First-principles data

At the HSE06//r2SCAN+rVV10 level, the reaction H(surface) + HCl(g) → Cl(surface) + H2(g) on Ge(100)-(2×1) passivated with one H per dimer atom, in which 1.6 H/nm² have been swapped for Cl (A = 1.28 nm² per surface cell) (remark: r2SCAN+rVV10 missed its lab check on metals) shows a mean ΔE_rxn from zero up to this coverage of -0.52 eV and an interval-averaged reaction energy (coverage from 0.8/nm² to the current coverage) of -0.53 eV.
According to RPBE//r2SCAN+rVV10, the reaction Cl(g) → Cl(surface) on Cl-covered CoSi₂(111), Si-Co-Si trilayer terminated (0.9 Cl per nm², starting from the bare surface) (A = 1.10 nm² per surface cell) (remark: not checked against measurements) has a mean ΔE_rxn from zero up to this coverage of -2.77 eV.
According to rev-vdW-DF2//r2SCAN+rVV10, the reaction 1/2 S2(g) → S(surface) on initially bare ZrN(100), after adsorbing 7.2 S per nm² (0.84 nm² cell) (remark: not checked against measurements; a rebuilt layer, which a real surface needn't reach; the slab may be too thin) has a mean ΔE_rxn from zero up to this coverage of -2.23 eV and an interval-averaged reaction energy (coverage from 4.8/nm² to the current coverage) of -2.47 eV.
At the rev-vdW-DF2//r2SCAN+rVV10 level, the reaction HCl(g) → HCl(surface, split or whole) on 4H-polytype SiC(0001) with a single H on each top Si atom, after it has adsorbed 4.1 HCl per nm² (A = 0.98 nm² per surface cell) (remark: r2SCAN+rVV10 missed its lab check on metals; a rebuilt layer, which a real surface needn't reach; on the hexagonally stacked one of this polytype's two terraces) shows a mean ΔE_rxn from zero up to this coverage of -0.59 eV and an interval-averaged reaction energy (coverage from 3.1/nm² to the current coverage) of -0.69 eV.
According to rev-vdW-DF2//r2SCAN+rVV10, the reaction NH2(surface) + HCl(g) → Cl(surface) + NH3(g) on GaN(10-10) terminated by one NH₂ per top Ga and one H per top N, after NH₂→Cl substitution of 1.0 per nm² (A = 0.99 nm² per surface cell) (remark: not checked against measurements) has a mean ΔE_rxn from zero up to this coverage of -1.09 eV.